First-principles data

Crystal  Symmetry  System  Theory  Remark  Result
Sr5W3O14  Cc, no. 9  -  HSE06 hybrid DFT  -  formation energy -2.67 eV atom⁻¹
Pt2Cu  P-3m1, no. 164  -  r2SCAN meta-GGA  -  total magnetic moment per atom 0.00 μB per atom
Sm3MnGaS7  P63, no. 173  -  r2SCAN meta-GGA  without scattering by spins  lattice thermal conductivity along the a axis at 300 K from the Boltzmann transport equation with r2SCAN 1.51 W m⁻¹ K⁻¹; b-axis lattice thermal conductivity at 300 K from the Boltzmann transport equation with r2SCAN 1.51 W m⁻¹ K⁻¹; κL,c(300 K) from DFT (r2SCAN) + phonon BTE 2.39 W m⁻¹ K⁻¹; isotropic average of the lattice thermal conductivity tensor at 300 K without isotopic disorder (phonon Boltzmann equation, r2SCAN meta-GGA) 1.83 W m⁻¹ K⁻¹; lattice thermal conductivity along the most conductive direction at 300 K (BTE, r2SCAN) 2.39 W m⁻¹ K⁻¹
CdInSbTe  Pmm2  -  HSEsol  -  calculated E_gap 0.58 eV
La3As2Cl  Immm, no. 71  -  r2SCAN meta-GGA  -  modulus of rigidity 35 GPa; E-modulus 89 GPa
Sc4AsTe3  P63/mmc, no. 194  -  r2SCAN+rVV10  -  modulus of rigidity 46 GPa; E-modulus 114 GPa
Na3RhF6  Fm-3m, no. 225  -  r2SCAN+rVV10  -  formation energy -2.49 eV atom⁻¹
Ta2C  P-31m  -  the Boltzmann equation for a metal (on r2SCAN's electron-phonon coupling, with PBEsol's spin-orbit correction)  -  electron λ_mfp (300 K, r2SCAN, any SOC correction applied) 7.2 nm; phonon-limited electrical resistivity at 300 K (r2SCAN, including any spin-orbit correction) 40.29 μΩ-cm; 300 K resistivity of 8-nm-wide square nanowires from r2SCAN, corrected for spin-orbit interaction where applicable 53.3 μΩ-cm; electron transport relaxation time τtr at 300 K (Drude model, r2SCAN, incl. any SOC correction) 16.7 fs; maximum-to-minimum directional resistivity ratio 1.46; electrical resistivity due to phonon scattering at 300 K along the least resistive direction 31.84 μΩ-cm
RbMnTe2  I-4m2, no. 119  -  r2SCAN meta-GGA  -  total magnetic moment per atom 1.00 μB per atom
Cu2Ga2Te3S (110)  C2, no. 5  -  r2SCAN+rVV10  -  specific surface energy 0.53 J m-2
Ba4Bi2O  I4mm, no. 107  temperature: 600, bands: hse06, carriers: holes, doping: 19  strained cells' levels (r2SCAN, without spin-orbit coupling)  -  hole deformation potential Ξh 2.5 eV
Ca2BiF  Cmcm, no. 63  -  r2SCAN meta-GGA  -  ρ 5.08 g/cm³; energy above the convex hull of competing phases 7 meV per atom; cohesive energy per atom 4.09 eV atom⁻¹
SC16 GaAs  Pa-3  -  r2SCAN, with independent particles  -  k (film, λ = 193 nm) 2.67; thin-film refractive index (n) at λ = 193 nm 1.21; thickness giving an optical density (OD) of 3 at a wavelength of 193 nm 41 nm
ZnIn2SnO6  R3, no. 146  -  r2SCAN meta-GGA  -  lattice thermal conductivity along the most conductive direction at 300 K (BTE, r2SCAN) 7.14 W m⁻¹ K⁻¹
Li2Sr2Zn  C2/c  -  Meep, on r2SCAN+rVV10  -  extinction ratio of the wire-grid polariser at a wavelength of 365 nm 6.6 dB; transmission of the wire grid at 365 nm 48 %
BaBi2O(BO3)2  P63/m, no. 176  -  G0W0 with spin-orbit coupling  -  calculated E_gap 3.82 eV
Ti6SnSb  Pm-3  -  r2SCAN meta-GGA  -  ρ 6.06 g/cm³; energy above the convex hull of competing phases 4 meV per atom; cohesive energy per atom 4.63 eV atom⁻¹; total DOS at the Fermi energy 1.01 per eV per atom
CuNi3O6  Cmmm, no. 65  -  r2SCAN meta-GGA  -  B0 222 GPa
Ti2Si3  Fmmm, no. 69  -  r2SCAN, for the best-conducting or the mean polarisation  above a zero of ε1 at 0.53 eV that is too damped to count  energy of the lowest-lying plasmon mode for the most conducting or the mean polarization 19.42 eV
Li4BaPd2  P42/mnm  (211) surface  r2SCAN meta-GGA  -  work function Φ 2.84 eV
NbVO4  C2/m  -  r2SCAN+U  -  calculated min. direct gap 1.30 eV; calculated Eg (with SOC) 1.00 eV
Ge2Te3  C2/c, no. 15  -  r2SCAN meta-GGA  -  modulus of rigidity 6 GPa; E-modulus 16 GPa
HfFe6Ge6-type GdMn6Ge6 (11-22)  -  -  r2SCAN meta-GGA  -  specific surface energy 1.42 J m-2
Ca4CdSe5  R3m, no. 160  -  Boltzmann equation in the hybrid HSE06  -  relative coherence contribution to the lattice thermal conductivity at 300 K (BTE, HSE06) 3.51 %; κph anisotropy ratio (max/min, 300 K, HSE06-BTE) 1.90; HSE06 Boltzmann-transport lattice thermal conductivity κl along the poorest-conducting direction at 300 K 2.23 W m⁻¹ K⁻¹; average phonon broadening relative to mode frequency at 300 K from the BTE with the HSE06 hybrid functional 1.90 %; mean phonon thermal conductivity at 300 K from Boltzmann transport with the HSE06 hybrid functional 3.57 W m⁻¹ K⁻¹; directionally averaged HSE06 κL at 300 K with 20 nm grains 1.8 W m⁻¹ K⁻¹